{"formula": "wurtzite Al0.75Sc0.25N with 8.33% Lu on the cation sublattice", "case": "unstressed, one Al32Sc12Lu4N48 SQS, uniform polarity inversion across the flat-layer hexagonal state", "xc": "HSE06 on r2SCAN+rVV10 geometries", "remark": "not checked against measurements", "barrier height for polarization switching [meV per formula unit]": 110.0}
{"formula": "polar orthorhombic (Pca21) ZrO2 with Y on 6.25% of the cation sites and F on 3.12% of the anion sites", "case": "fully relaxed at zero stress, one Zr30Y2O62F2 special quasirandom structure, uniform switching path that exchanges the polar and spacer layers", "xc": "HSE06 on r2SCAN+rVV10 geometries", "remark": "not checked against measurements", "barrier height for polarization switching [meV per formula unit]": 54.9}
{"formula": "polar orthorhombic HfO2 (space group Pca2_1) with 6.25% of the cations replaced by Al and 6.25% by Nb", "case": "fully relaxed, one Hf28Al2Nb2O64 SQS, uniform shift-across (SA) switching path through Pbcm, O passing through the cation planes", "xc": "r2SCAN+rVV10", "remark": "not checked against measurements", "barrier height for polarization switching [meV per formula unit]": 154.0, "ΔE(reversed − initial), same dopant site occupancy [meV per formula unit]": 3.2, "spontaneous polarization P_s (half the switched charge along c) [μC/cm²]": 74.0}
{"formula": "wurtzite GaN with 50% Er on the cation sublattice", "case": "0 GPa, one Ga24Er24N48 quasirandom supercell, lowest of the unconstrained ferroelectric switching paths found, 48 formula units", "xc": "r2SCAN+rVV10", "remark": "not checked against measurements; the saddle is unconfirmed", "barrier height for polarization switching [meV per formula unit]": 48.6}
{"formula": "polar o-phase of ZrO2 (space group Pca2_1) doped with Mo at 6.25% of cation sites and charge-balanced by vacancies on 3.12% of cation sites", "case": "fully relaxed, one Zr29Mo2O64 SQS, uniform shift-across (SA) switching path through Pbcm, O passing through the cation planes", "xc": "DFT-LDA", "remark": "not checked against measurements", "barrier height for polarization switching [meV per formula unit]": 124.2, "ΔE(reversed − initial), same dopant site occupancy [meV per formula unit]": 3.9, "spontaneous polarization P_s (half the switched charge along c) [μC/cm²]": 66.1}
{"formula": "wurtzite GaN with Gd on 16.7% of the cation sites", "case": "(0001) film at -3% biaxial strain, one quasi-random Ga40Gd8N48 cell, uniform polarization reversal through the layered hexagonal structure", "xc": "DFT (PBEsol)", "remark": "not checked against measurements", "barrier height for polarization switching [meV per formula unit]": 516.0, "ΔE(reversed − initial), same dopant site occupancy [meV per formula unit]": 5.3}
{"formula": "polar orthorhombic (Pca21) HfO2 with Ce on 12.5% of the cation sites, with the dopants clustered on neighbouring sites", "case": "stress-free, Hf28Ce4O64 cell, uniform polarization reversal through the tetragonal structure", "xc": "DFT-LDA", "remark": "not checked against measurements", "barrier height for polarization switching [meV per formula unit]": 46.9, "ΔE(reversed − initial), same dopant site occupancy [meV per formula unit]": 0.0, "spontaneous polarization P_s (half the switched charge along c) [μC/cm²]": 50.2}
{"formula": "polar orthorhombic (Pca21) HfO2 with La on 12.5% of the cation sites and F on 6.25% of the anion sites", "case": "fully relaxed at zero stress, one Hf28La4O60F4 special quasirandom structure, uniform switching path that exchanges the polar and spacer layers", "xc": "HSE06 on r2SCAN+rVV10 geometries", "remark": "not checked against measurements; may be too low, as this method's own top may lie elsewhere; another path to the same state is lower", "barrier height for polarization switching [meV per formula unit]": 55.8}
{"formula": "wurtzite GaN with Lu on 41.7% of the cation sites", "case": "stress-free, one quasi-random Ga28Lu20N48 cell, uniform polarization reversal through the layered hexagonal structure", "xc": "DFT-LDA", "remark": "not checked against measurements", "barrier height for polarization switching [meV per formula unit]": 163.9, "ΔE(reversed − initial), same dopant site occupancy [meV per formula unit]": -4.6, "spontaneous polarization P_s (half the switched charge along c) [μC/cm²]": 108.4}
{"formula": "polar orthorhombic (Pca21) ZrO2 with Be on 3.12% of the cation sites and compensating vacancies on 1.56% of the O sites", "case": "stress-free, one quasi-random Zr31BeO63 cell, uniform polarization reversal with oxygen crossing the cation planes, through Pbcm", "xc": "r2SCAN meta-GGA", "remark": "not checked against measurements", "barrier height for polarization switching [meV per formula unit]": 150.4, "ΔE(reversed − initial), same dopant site occupancy [meV per formula unit]": 14.3, "spontaneous polarization P_s (half the switched charge along c) [μC/cm²]": 71.8}
{"formula": "wurtzite AlN with 16.7% La on the cation sublattice", "case": "(0001) film under -3% biaxial strain, one quasirandom Al40La8N48 supercell, lowest of the unconstrained polarization-reversal paths found, 48 f.u. reversed", "xc": "r2SCAN+rVV10", "remark": "not checked against measurements", "barrier height for polarization switching [meV per formula unit]": 52.5}
{"formula": "polar orthorhombic (Pca21) Hf0.5Zr0.5O2 with Al on 6.25% of the cation sites and compensating vacancies on 1.56% of the O sites", "case": "(111) film at 0% biaxial strain, one quasi-random Hf15Zr15Al2O63 cell, uniform polarization reversal through the tetragonal structure", "xc": "DFT-LDA", "remark": "not checked against measurements; the tetragonal structure is distorted", "barrier height for polarization switching [meV per formula unit]": 50.2, "ΔE(reversed − initial), same dopant site occupancy [meV per formula unit]": 37.7, "spontaneous polarization P_s (half the switched charge along c) [μC/cm²]": 47.0}
{"formula": "Pca2₁ Hf0.5Zr0.5O2 with 6.25% Y on cation sites, compensated by vacancies on 1.56% of O sites", "case": "(001) film under 0% biaxial strain, one quasirandom Hf15Zr15Y2O63 supercell, lowest of the unconstrained polarization-reversal paths found, 32 f.u. reversed", "xc": "DFT (PBEsol)", "remark": "not checked against measurements; the path passes a structure below both polar states", "barrier height for polarization switching [meV per formula unit]": 31.1}
{"formula": "polar orthorhombic (Pca21) HfO2 with N on 3.12% of the anion sites and compensating vacancies on 1.56% of the O sites", "case": "stress-free, Hf32O61N2 cell, lowest unconstrained path found for polarization reversal in 32 formula units", "xc": "DFT-LDA", "remark": "not checked against measurements", "barrier height for polarization switching [meV per formula unit]": 51.9}
{"formula": "wurtzite Ga0.75Sc0.25N with Lu on 12.5% of the cation sites", "case": "stress-free, one quasi-random Ga30Sc12Lu6N48 cell, uniform polarization reversal through the layered hexagonal structure", "xc": "r2SCAN+rVV10", "remark": "not checked against measurements", "barrier height for polarization switching [meV per formula unit]": 180.2, "ΔE(reversed − initial), same dopant site occupancy [meV per formula unit]": 3.8, "spontaneous polarization P_s (half the switched charge along c) [μC/cm²]": 109.3}
{"formula": "Pca2₁ Hf0.5Zr0.5O2 with 3.12% Mg on cation sites, compensated by vacancies on 1.56% of O sites", "case": "(111) film under 0% biaxial strain, one quasirandom Zr16Hf15MgO63 supercell, lowest of the unconstrained polarization-reversal paths found, 32 f.u. reversed", "xc": "HSE06 on r2SCAN+rVV10 geometries", "remark": "not checked against measurements; its saddle is one of uniform reversal", "barrier height for polarization switching [meV per formula unit]": 44.3}
{"formula": "Ce-doped polar orthorhombic HfO2 (Pca2₁) with Ce on 6.25% of cation sites", "case": "(111) film under -3% biaxial strain, one quasirandom Hf30Ce2O64 supercell, lowest of the unconstrained polarization-reversal paths found, 32 f.u. reversed", "xc": "DFT (PBEsol)", "remark": "not checked against measurements; the path passes a structure below both polar states; the saddle is unconfirmed", "barrier height for polarization switching [meV per formula unit]": 14.5}
{"formula": "wurtzite Al0.67Sc0.33N with Lu on 8.33% of the cation sites", "case": "stress-free, one quasi-random Al28Sc16Lu4N48 cell, lowest unconstrained path found for polarization reversal in 48 formula units", "xc": "r2SCAN meta-GGA", "remark": "not checked against measurements", "barrier height for polarization switching [meV per formula unit]": 61.9}
{"formula": "wurtzite Al0.67Sc0.33N with 8.33% La on the cation sublattice", "case": "(0001) film under -3% biaxial strain, one quasirandom Al28Sc16La4N48 supercell, lowest of the unconstrained polarization-reversal paths found, 48 f.u. reversed", "xc": "HSE06 on r2SCAN+rVV10 geometries", "remark": "not checked against measurements", "barrier height for polarization switching [meV per formula unit]": 48.5}
{"formula": "Pca2₁ ZrO2 with 3.12% Ca on cation sites, compensated by vacancies on 1.56% of O sites", "case": "Zr31CaO63 SQS (one configuration), (111) film strained biaxially by +2%, collective polarization reversal, anions crossing the cation planes, Pbcm-mediated", "xc": "HSE06 on r2SCAN+rVV10 geometries", "remark": "not checked against measurements", "barrier height for polarization switching [meV per formula unit]": 168.1}
{"formula": "polar orthorhombic (Pca21) HfO2", "case": "(001) film at +3% biaxial strain, uniform polarization reversal with the polar and spacer layers swapping roles", "xc": "DFT (PBEsol)", "remark": "not checked against measurements", "barrier height for polarization switching [meV per formula unit]": 51.0, "spontaneous polarization P_s (half the switched charge along c) [μC/cm²]": 42.1}
{"formula": "wurtzite GaN with 50% Lu on the cation sublattice", "case": "unstressed, one Ga24Lu24N48 SQS, uniform polarity inversion across the flat-layer hexagonal state", "xc": "HSE06 on r2SCAN+rVV10 geometries", "remark": "not checked against measurements", "barrier height for polarization switching [meV per formula unit]": 138.5}
{"formula": "cation-deficient wurtzite Al0.75Sc0.25N with 6.25% of cation sites vacant to compensate Ge on 18.8% of cation sites", "case": "0 GPa, one Al24Sc12Ge9N48 quasirandom supercell, lowest of the unconstrained ferroelectric switching paths found, 48 formula units", "xc": "r2SCAN meta-GGA", "remark": "not checked against measurements", "barrier height for polarization switching [meV per formula unit]": 50.0}
{"formula": "polar orthorhombic (Pca21) Hf0.5Zr0.5O2 with Y on 6.25% of the cation sites, Ge on 3.12% of the cation sites and compensating vacancies on 1.56% of the O sites", "case": "stress-free, one quasi-random Zr15Hf14Y2GeO63 cell, uniform polarization reversal with the polar and spacer layers swapping roles", "xc": "HSE06 on r2SCAN+rVV10 geometries", "remark": "not checked against measurements", "barrier height for polarization switching [meV per formula unit]": 36.2}